Computed values

- InGaO3 (indium gallium oxide) (space group R-3), Zn_Ga, sublattice concentration 1/8: MACE-MPA-0 (machine-learned potential) substitutional energy 2.0 eV
- Sn3PbSe4 (space group Pm-3m): GGA-PBEsol K_0 57 GPa
- Na3LiCl4 (space group Pm-3m): LDA (remark: doubtful: the cell and its end members may not have kept one structure) mixing enthalpy with respect to Fm-3m LiCl and Fm-3m NaCl 27.38 meV/atom
- ScInAlN3 (scandium indium aluminum nitride) (space group P3m1), (11-20) surface plane, 7.8 Å thin film: PET-MAD-S 1.6 (machine-learned potential) γ_surf 2.4 J/m^2
- Sn3GeO8 (space group P2): GGA-PBEsol ρ_calc 6.844 g cm⁻³, mean nearest-neighbor separation 1.964 Å, lattice parameter a 4.650 Å, lattice parameter b 5.653 Å, lattice parameter c 5.140 Å, conventional-cell β 91.31 °
- WS2 (tungsten disulphide) (space group P63/mmc), free-standing 2D crystal, 3L: PBE+D3(BJ) electron effective mass m* 0.56 m0
- V2RuCoGe2 (space group Pmn21), (100) surface, 9.4 Å film: PW91 density of states within about 0.2 eV of the Fermi energy 1.050 states/eV per atom
- RhPt intermetallic (space group R-3m), (11-20) surface plane, 9.5 Å thin film: GGA-PBE work function φ 4.9 eV
- ZrTiN2 (zirconium titanium nitride) (space group Amm2), neutral Va_N (site 2 of 6), 24 atoms/cell: GGA-PBE density of states within about 0.4 eV of the Fermi energy 0.439 states/eV per atom
- bcc tungsten, (111) surface plane, 5.5 Å thin film: GGA-PBEsol work function φ 4.3 eV; vs experiment: work function = 4.38 eV ((111) face, thermionic)
- YPb3 intermetallic (space group Pm-3m), (111) surface plane, 11.3 Å thin film: LDA (remark: doubtful) density of states within about 0.2 eV of the Fermi energy 0.770 states/eV per atom
- bcc iron (space group Im-3m), Zn_Fe, 12.5% Zn doping: GGA-PBEsol density of states within about 0.4 eV of the Fermi energy 0.793 states/eV per atom, DOS spin polarization near E_F 5.77 %, total magnetic moment per cell 15.87 μB, largest local spin magnetic moment μ_spin 2.275 μB
- InGaAl2P4 (indium gallium aluminum phosphide) (space group Cm), (010) surface plane, 7.9 Å thin film: HSE06@PBE calculated energy gap 2.1 eV
- anatase TiO2 (space group I41/amd), (110) surface, 4.0 Å film: PBE+U electron affinity 3.4 eV; vs experiment: TiO2 (anatase, I41/amd): electron affinity = 4.1 eV (conduction band minimum relative to vacuum)
- InAgTe2 (space group P-421m), (100) surface, 11.0 Å film: r²SCAN+D3(BJ) (remark: doubtful: it includes the strain energy of another functional's geometry) γ_surf 0.3 J/m^2
- CoNi2S4 (cobalt nickel sulfide) (space group Fddd), Al_Co, sublattice concentration 1/4: PET-OMat-S (machine-learned potential) substitutional energy -0.7 eV